Computed values

Within HSE06+D3, LaFBr<sub>2</sub> (P6<sub>3</sub>/mmc) (-1.5% [11-20] uniaxial strain) is found to have a calculated VBM–CBM gap of 5.1 eV. Within MACE-MPA-0 (machine-learned potential), Pb2Sn2HgS5 (Cm) is found to have a V/N of 26 Å3/atom. RbNaLiH₃ (Imm2) was studied in DFT (PBEsol), where its calculated VBM–CBM gap equals 2.6 eV. Within HSE06+BSE, CuYS<sub>2</sub> (P3m1) is found to have a n<sub>BSE</sub>(589 nm) of 3.091. Within DFT (r2SCAN), SnZnAg<sub>2</sub> (Cmmm) is found to have a calculated VBM–CBM gap of 0.0 eV. chalcopyrite-type CuPN<sub>2</sub> was studied in r2SCAN50, where its calculated VBM–CBM gap equals 6.6 eV. Within MS0, HfAuZn (P-6m2) is found to have a DOS within ~0.2 eV of E<sub>F</sub> of 0.540 states/eV per atom and an average band velocity magnitude at E<sub>F</sub> of 5.896 10⁵ m/s. Within DFT (PBEsol), GaNi<sub>6</sub>Nb (P-6m2) (remark: without LO-TO splitting) is found to have a highest phonon wavenumber at q = 0 (without LO–TO splitting) of 284 cm⁻¹. Within HSEsol, Cd<sub>3</sub>As<sub>2</sub>O<sub>8</sub> (P-1) is found to have a transverse wave speed c<sub>T</sub> in a polycrystalline solid of 1.960 km/s and an elastic Debye temperature θ<sub>D</sub> of 271.5 K. Within AM05, tetracobalt nitride (Pm-3m) (biaxially strained by +3% in the (111) plane) is found to have a V/N of 10 Å3/atom. Within DFT (r2SCAN), Mo<sub>4</sub>ZrTa (F-43m) is found to have a DOS within ~0.2 eV of E<sub>F</sub> of 0.572 states/eV per atom. ordered Hf<sub>0.5</sub>Ti<sub>1.5</sub>GaN (P3m1) was studied in hybrid DFT (HSE06), where its calculated VBM–CBM gap equals 0.0 eV.